scheelite-type CaSeO$_4$, point defect H$_\text{O}$, 1 in 16
functional: HSE06@PBE
theoretical largest energy gap near the Fermi level: 2.171 eV
theoretical electronic gap between occupied and empty levels: 2.171 eV
total spin moment per cell: 1 μ_B
highest spin magnetic moment among all atomic sites: 0.152 μ_B